First-principles data

crystal	space group	case	theory	remark	maximum zone-center phonon frequency (no LO-TO splitting) [cm^-1]
tetragonal PdZr₈	I4/mmm, no. 139	on the lattice of Ta8Pd	EAM (force field)	without LO-TO splitting	271
orthorhombic CdBa₃O₄	Cmmm, no. 65	-	DFT-PBEsol	without LO-TO splitting	441